a-InGaO (In:Ga = 3:1), In atom (with a share of the trapped electrons; neighbours O at 2.07, 2.10, 2.11 and 2.54 Å; nearest metal Ga at 2.67 Å; 1.87 Å from the defect) at an O vacancy holding one H (charge -1; as H on metal; the missing O was bonded to 3 In and 1 Ga; nearest metals Ga at 1.7 Å, In at 1.9 Å, In at 2.4 Å, In at 2.5 Å and In at 3.6 Å) by r2SCAN meta-GGA (remark: not checked against measurements; a learned potential made the glass; it may ionize in a larger cell; metals trap two of the electrons, and in HSE06 such forms are almost never as stable as charge +1; without the cell's charged background, about 0.2 eV higher per unit of positive charge; with the core hole its sign may differ) => initial-state ΔBE(In 1s) vs. the In mean in the defect-free film 0.05 eV, initial-state indium 1s core-electron binding energy minus that of the same atom without the defect 0.11 eV
polar o-HfO$_{2}$ with 12.5% of the cations replaced by Sc and 3.12% of the O sites left vacant as compensation, on a (001) polar-phase template at -2% epitaxial strain, in its own energetically favored orientation, one Hf$_{28}$Sc$_{4}$O$_{62}$ quasirandom configuration by DFT (PBEsol) (remark: not checked against measurements) => shortest axis of the pseudocubic unit cell 4.927 Å, second-longest pseudocubic lattice parameter 5.098 Å, longest edge of the pseudocubic cell 5.230 Å
(10$\bar{1}$0) surface of AlN with one NH$_{2}$ group bonded to each outermost aluminum and one hydrogen atom to each outermost nitrogen, band of the rock of NH2 bonded to Hf (the lower in wavenumber of 2 such; 2 modes per cell) at the reacting site before the step N-H* + N-Hf(NH2)3* → (N)2Hf(NH2)2* + NH3 (earlier: HfCl4 binds at N-H and loses Cl as HCl, then NH3 replaces the grafted group's Cl with NH2, releasing HCl (three times)), A$_{cell}$ = 0.9 nm² by rev-vdW-DF2 (remark: less sure, as it couples to atoms that were held) => intensity-weighted mean harmonic frequency 492 1/cm
O interstitial (O_i) near the interface, o-HfO$_{2}$(100) on a-SiO$_{2}$, site in a-SiO$_{2}$ at 1.2 Å from interface no. 1, bound to 2 O in the +2 state and to 1 Hf plus 1 Si in the -2 state by TASK (remark: one site in one model; not converged with the cell's size; the same calculation in HSE06 missed its lab check) => Fermi energy, from the orthorhombic HfO$_{2}$ VBM, at which charge states 0 and -2 are equally stable 1.98 eV
(001) face of silicon (2×1 structure, rest of the surface covered with H), band of the antisymmetric deformation of GeH3 bonded to Sn (mixed with the antisymmetric deformation of GeH3 bonded to Si; 2 modes per cell) at the reacting site after the step Ge2H6(g) → GeH3* + GeH3* (at the two atoms of one dimer (bare Si and bare Sn)), A$_{cell}$ = 2.4 nm² by DFT (PBEsol) (remark: not checked against measurements; the product may have lower forms) => IR intensity per cell from the dynamic dipole normal to the surface 2.1 km/mol
decomposition of Al(CH$_{3}$)BrCl* to AlBrCl* + CH$_{3}$* on D0₂₃-structured (I4/mmm) ZrAl$_{3}$(110) with Al termination by rev-vdW-DF2 => d(Al–C) at the transition state for the bond being cleaved 2.58 Å, modulus of the imaginary harmonic frequency of the transition structure on a rigid slab 109 1/cm, q$_{ads}$(TS), net Bader charge -1.35 e, ZPE correction to E$_{a}$,fwd -0.01 eV
hafnium zirconate in Pc, vacancy-Mg pair (V$_{O}$–Mg$_{Hf}$), ordered alloy, ground-state structure in each charge state by HSE06 hybrid DFT (remark: the supercell may bias an open shell's anisotropy; a doubtful electronic state; not checked against measurements) => formation enthalpy change ΔH$_{f}$ of the defect (q = -1, E$_{F}$ = E$_{VBM}$) at -1.5% hydrostatic volumetric strain 4 meV, formation enthalpy change ΔH$_{f}$ of the defect (q = -1, E$_{F}$ = E$_{VBM}$) at +1.5% hydrostatic volumetric strain -16 meV, E$_{form}$(ε$_{biax}$ = -2%) − E$_{form}$(ε$_{biax}$ = 0), (001) plane, q = -1, E$_{F}$ = E$_{V}$ -133 meV, E$_{form}$(ε$_{biax}$ = +2%) − E$_{form}$(ε$_{biax}$ = 0), (001) plane, q = -1, E$_{F}$ = E$_{V}$ 2 meV, change in defect formation energy at -1% strain under uniaxial stress along [100], charge state -1, Fermi level at the VBM -48 meV, change in defect formation energy at +1% strain under uniaxial stress along [100], charge state -1, Fermi level at the VBM 35 meV
bare Cu(100), Cl atom (bonded to 4 Cu of the surface) of the adsorbed product of the step WCl5 → WCl4* + Cl*, coverage 0.99 per nm² by RPBE ΔSCF on r2SCAN+rVV10 geometries (remark: its lab check passed, but had no case like this; may be in another magnetic state; the product may have lower forms) => Cl 2p3/2 core-level binding energy (CLBE, Fermi-level reference, aligned to one measured peak) 198.54 eV